DFT results

[DFT (PBE)] Ge5Si3 (P1), neutral Si-on-Ge antisite (site 7 of 10), 32-atom cell, Si-rich: defect formation enthalpy ΔHf = 0.03 eV
[PBE+D3(BJ)] orthorhombic zinc germanium nitride, (100) facet, film thickness 8.3 Å (remark: doubtful: it includes the strain energy of another functional's geometry): surface energy σ = 1.87 J/m2
[DFT-LDA] monoclinic Ag₃Zn (#12), (010) facet, film thickness 5.7 Å: work function φ = 4.72 eV
[DFT-LDA] pyrite-type PtP2 (Pa-3), (001) surface, 8.6 Å film: calculated E_gap = 0.00 eV
[DFT (PBE)] hexagonal HfN₂Ta (#174): heat of formation = -1.32 eV atom⁻¹
[DFT (PBE)] monoclinic CoFe₃Ni₂ (#12), (010) facet, film thickness 3.6 Å: DOS near EF (about ±0.2 eV) = 1.376 states/eV per atom, spin polarization around the Fermi energy = -72.84 %, largest local magnetic moment (spin contribution) = 2.903 Bohr magnetons
[PET-OMat-S+D3(BJ) (machine-learned potential)] monoclinic ordered HfSe₁.₅S₀.₅ (#8), two-dimensional crystal, 1 monolayer: heat of formation = -1.33 eV atom⁻¹
[DFT (PBEsol)] delta-WN (P-6m2), (11-20) surface, 8.5 Å film: DOS near EF (about ±0.2 eV) = 0.530 states/eV per atom
[DFT-LDA] gallium antimonide, (110) facet, film thickness 10.8 Å: surface energy σ = 0.66 J/m2
[DFT (PBE)] CsCl-type RuSi (Pm-3m), (110) surface, 10.3 Å film: DOS near EF (about ±0.2 eV) = 0.343 states/eV per atom
[DFT (PBEsol)] orthorhombic Na₉PSb₂ (#71): transverse acoustic velocity vT in polycrystalline form = 2.212 km/s, elastic Debye temperature θD = 253.0 K
[r2SCAN meta-GGA] trigonal BaGa₂H₂ (#164): DOS near EF (about ±0.4 eV) = 0.057 states/eV per atom
[r²SCAN+D4] monoclinic AlAsGaP (#8), (010) facet, film thickness 17.7 Å: surface energy σ = 1.00 J/m2
[DFT (PBEsol)] orthorhombic CoMn₂O₃ (#71): DOS near EF (about ±0.2 eV) = 0.571 states/eV per atom, spin polarization around the Fermi energy = 5.69 %, largest local magnetic moment (spin contribution) = 3.734 Bohr magnetons
[DFT (PBEsol)] orthorhombic ordered Mg₀.₅Zn₀.₅O (#59), (010) facet, film thickness 4.2 Å: electron affinity χ = 3.11 eV
[DFT (PBE)] Ni3Ru5Ge2Si2 (Pm): DOS near EF (about ±0.4 eV) = 0.794 states/eV per atom
[DFT (PBE)] orthorhombic IrO₄Ta (#31), lanthanum replacing tantalum (La_{Ta}), on 1 of 4 sublattice sites: DOS near EF (about ±0.4 eV) = 0.269 states/eV per atom
[DFT (PBEsol)] nickel monoaluminide, film with its surfaces parallel to the (110) planes, thickness t ≈ 8 Å: DOS near EF (about ±0.2 eV) = 0.504 states/eV per atom
[r2SCAN meta-GGA] hexagonal MoRu₃ (#194), (0001) facet, film thickness 12.9 Å: work function φ = 4.63 eV
[DFT (PBEsol)] hexagonal CrSn₂ (#181): net magnetic moment μ = 0.83 μB per atom
[PBE+D3(BJ)] Ti4S4TeSe3 (P3m1): volume = 20.0 Å3/atom
[r2SCAN meta-GGA] aluminum arsenide, film with its surfaces parallel to the (110) planes, thickness of about 8 Å, with substitution of the outermost As by N: electron affinity χ = 4.77 eV
[PBE0@PBE] pyrite-type CdSe2 (Pa-3), (001) surface, 6.7 Å film: valence band maximum below the vacuum level = 5.95 eV
[DFT (PBE)] monoclinic HfN₃Zr₂ (#12), (100) facet, film thickness 13.7 Å: work function φ = 2.35 eV